Calculated properties

the Σ9 (221)[1-10] symmetric tilt grain boundary in fcc Cu, pulled along its normal at 0 K with the lateral lattice held, 80-site bicrystal 5.1 Å across at its narrowest with boundaries 12 Å apart, 450 eV cutoff by r2SCAN → average transverse stress at the maximum normal stress, tensile positive 8.6 GPa, shear traction on the boundary plane at the peak normal stress 0.0 GPa
WC-prototype TaN as a perfect lattice, 0 K tension perpendicular to (0001), fixed in-plane lattice, zero shear, smallest oriented cell, no slip possible by r2SCAN → average transverse stress at the maximum normal stress, tensile positive 9.4 GPa
hcp Ru, (20-21)[1-210] symmetric tilt GB, normal tensile loading at 0 K, zero lateral strain, bicrystal of 44 sites, 2.7 Å minimum width, 13 Å GB spacing, cutoff 450 eV by r2SCAN → average transverse stress at the maximum normal stress, tensile positive 16.2 GPa, shear traction on the boundary plane at the peak normal stress 0.6 GPa